First-principles data

PBEsol at r²SCAN's lattice run on diamond cubic Si (Fd-3m, #227), substitutional C dopant paired with an interstitial H atom, charge -1, C3v symmetry, local vibrational mode: the 3rd highest of 4, 2-fold degenerate finished: harmonic vibrational frequency (64-site supercell, single k-point) = 668 cm^-1
PBEsol run on Q³ α-cristobalite SiO2(101) surface (4.9 SiOH nm⁻²), band of the bend of CH bonded to two C and Hf (the 4th highest in wavenumber of 5 such; 6 modes per cell) at the reacting site after the step O-H* + Hf(MeCp)2Me(OMe) → O-Hf(MeCp)2(OMe)* + CH4, slab model with a cell area of 1.6 nm² (remark: such values missed their lab check in r2SCAN+rVV10; the product may have lower forms) finished: harmonic band position averaged over modes with intensities as weights = 828 cm^-1
r²SCAN+rVV10 run on β-Si3N4(0001) (NH2: 6.0 nm⁻², NH: 6.0 nm⁻²), band of the N-H stretch of weakly hydrogen-bonded NH bonded to two Si (one mode per cell) at the reacting site before the step N-HfCl3* + NH3 → N-HfCl2(NH2)* + HCl (earlier: HfCl4 binds at N-H and loses Cl as HCl), slab model with a cell area of 1.5 nm² (remark: such values missed their lab check in r2SCAN+rVV10) finished: harmonic vibrational wavenumber ν̃ = 3366 cm^-1, harmonic band position after H → D exchange = 2459 cm^-1
r2SCAN run on o-HfO2 (Pca21, #29), interstitial H atom, charge +1, C1 symmetry, local vibrational mode: the 3rd highest of 3, a bend or wag of H across its bond to O (remark: may lie within the host's longitudinal optical band) finished: ω_harm = 821 cm^-1, harmonic wavenumber after ¹⁶O → ¹⁸O isotopic substitution of one oxygen atom 0.97 Å from the defect's hydrogen = 819 cm^-1
HSE06 at r²SCAN's lattice run on alpha-Al2O3 (R-3c, #167), La atom occupying an Al lattice site paired with an interstitial H atom, charge -1, C1 symmetry, local vibrational mode: the highest of 3 finished: harmonic vibrational frequency (80-site supercell, single k-point) = 2021 cm^-1